Simulation summary

formula; symmetry; system; functional; bond length d of the most stretched Ta–Ta pair at a shear strain of 10.5% [Å]; bond length d of the most stretched Ta–Ta pair at a shear strain of 11.2% [Å]; bond length d of the most stretched Ta–Ta pair at a shear strain of 11.8% [Å]; bond length d of the most stretched Ta–Ta pair at a shear strain of 14% [Å]
Ta; Im-3m; sheared along [1-10] on (110), cell otherwise free to relax; DFT-r2SCAN; 3.476; 3.483; 3.488; 3.517